DFT results

Compound, Symmetry, System, Functional, Surface energy σ [J/m^2]
tetragonal PtSi2V2, P4/mbm, "(100) surface plane, 9.3 Å film", vdW-DF3-opt2, 2.48
trigonal Co2CuNi, P3m1, "(11-20) surface plane, 3.7 Å film", DFT-PBEsol, 2.66
orthorhombic CdMgTe3Zn, Imm2, "(010) surface plane, 6.7 Å film", DFT-HSE06, 0.30
tetragonal Al5RhRu4, P4/m, "(101) surface plane, 10.8 Å film", SevenNet-l3i5 (machine-learned potential), 2.52